Simulation summary

According to r2SCAN+rVV10, BiCuPdS3 (No. 19) has a mass per unit volume of 6.58 g cm⁻³, an E_compound − E_competing phases of -38 meV per atom and a cohesive energy (E_coh) of 3.83 eV per atom.